Computed values

Q: What does HISS give for GaZn2Ge in R3m?
A: The average DOS within approximately ±0.2 eV of the Fermi level is 0.310 states/eV per atom and the Fermi-surface average of vF is 12.84 10⁵ m/s.

Task: estimate the r2SCAN result for Ge6SiC in R3m (-1% uniaxial strain along [0001]).
Answer: average DOS within approximately ±0.2 eV of the Fermi level 0.059 states/eV per atom, strain-induced change in total energy 1.220 meV/atom and uniaxial tensile stress (negative in compression) -1.959 GPa

Q: What does AM05 give for AsGa in No. 194?
A: The average DOS within approximately ±0.2 eV of the Fermi level is 0.424 states/eV per atom.

Task: estimate the PBEsol result for Zr3ON in R32.
Answer: average DOS within approximately ±0.2 eV of the Fermi level 0.437 states/eV per atom, Voigt–Reuss–Hill shear modulus 115.5 GPa, VRH Young's modulus 290.9 GPa, elastic constant C11 360.8 GPa, elastic constant C12 108.5 GPa and elastic constant C13 133.1 GPa

Task: estimate the HSE12s result for hcp Au.
Answer: average DOS within approximately ±0.2 eV of the Fermi level 0.257 states/eV per atom and Fermi-surface average of vF 14.62 10⁵ m/s

Task: estimate the HSE06 result for W5TaAl2 in P-4m2.
Answer: average DOS within approximately ±0.2 eV of the Fermi level 0.239 states/eV per atom

Task: estimate the SCAN result for TiIrCo2 in P4/mmm.
Answer: average DOS within approximately ±0.2 eV of the Fermi level 0.854 states/eV per atom and Fermi-surface average of vF 3.424 10⁵ m/s

Task: estimate the MS0 result for Hf3NbCN3 in Pmmm.
Answer: average DOS within approximately ±0.2 eV of the Fermi level 0.287 states/eV per atom

Q: What does HSE06 give for Ge₂SnTe₂Ti in No. 99 (+1.2% uniaxial strain along [001])?
A: The average DOS within approximately ±0.2 eV of the Fermi level is 0.322 states/eV per atom, the strain-induced change in total energy is 0.734 meV/atom and the uniaxial tensile stress (negative in compression) is 0.850 GPa.

Q: What does mBEEF give for Ag₂Ga₂Y in No. 139?
A: The average DOS within approximately ±0.2 eV of the Fermi level is 0.447 states/eV per atom.

Task: estimate the HSE03 result for C₄HfNbW₂ in No. 65.
Answer: average DOS within approximately ±0.2 eV of the Fermi level 0.336 states/eV per atom

Task: estimate the HISS result for FePt₂Zn in No. 123.
Answer: average DOS within approximately ±0.2 eV of the Fermi level 0.225 states/eV per atom, near-EF spin polarization -14.19 % and largest local magnetic moment (spin contribution) 3.528 Bohr magnetons

Task: estimate the PBEsol result for AgNb₅ in No. 65 (-1.5% uniaxial strain along [100]).
Answer: average DOS within approximately ±0.2 eV of the Fermi level 0.963 states/eV per atom, strain-induced change in total energy 1.842 meV/atom and uniaxial tensile stress (negative in compression) -2.221 GPa

Q: What does PBEsol+U give for LaO₄W in No. 65 (on the lattice of ScWO4)?
A: The average DOS within approximately ±0.2 eV of the Fermi level is 0.273 states/eV per atom.

Task: estimate the SCAN+rVV10 result for CoMo₂P in No. 38.
Answer: average DOS within approximately ±0.2 eV of the Fermi level 0.252 states/eV per atom and Fermi-surface average of vF 2.810 10⁵ m/s

Task: estimate the r2SCAN result for CaCu₄Rh in No. 216.
Answer: average DOS within approximately ±0.2 eV of the Fermi level 0.380 states/eV per atom, polarization-averaged intraband plasma energy 3.510 eV and direction-averaged ρλ 16.40 10⁻¹⁶ Ω m²

Q: What does HSE06 give for Cu₄RuTa in No. 216?
A: The average DOS within approximately ±0.2 eV of the Fermi level is 0.461 states/eV per atom.

Task: estimate the LDA result for Al₄MoTi₃ in No. 5.
Answer: average DOS within approximately ±0.2 eV of the Fermi level 0.880 states/eV per atom

Task: estimate the MN15-L result for Ga₂PtRh₃ in No. 164 (on the lattice of Rh3NiGa2).
Answer: average DOS within approximately ±0.2 eV of the Fermi level 0.462 states/eV per atom

Q: What does OFR2 give for LaPd₂TiZn in No. 119?
A: The average DOS within approximately ±0.2 eV of the Fermi level is 1.164 states/eV per atom.

Task: estimate the r2SCAN result for TiTaNbMo3 in Cmm2.
Answer: average DOS within approximately ±0.2 eV of the Fermi level 0.914 states/eV per atom, polarization-averaged intraband plasma energy 6.488 eV and direction-averaged ρλ 7.259 10⁻¹⁶ Ω m²

Task: estimate the r2SCAN+SOC result for Al₄NP₂Sb in No. 156.
Answer: average DOS within approximately ±0.2 eV of the Fermi level 0.079 states/eV per atom

Task: estimate the WC result for AuO₂Sr in No. 123.
Answer: average DOS within approximately ±0.2 eV of the Fermi level 0.121 states/eV per atom

Task: estimate the PBEsol result for AuFe₄Zr in No. 216 (-1% biaxial strain in the (001) plane).
Answer: average DOS within approximately ±0.2 eV of the Fermi level 1.035 states/eV per atom, near-EF spin polarization -46.54 %, largest local magnetic moment (spin contribution) 1.962 Bohr magnetons, strain-induced change in total energy 2.627 meV/atom and average in-plane stress (σxx + σyy)/2 (tensile > 0) -3.091 GPa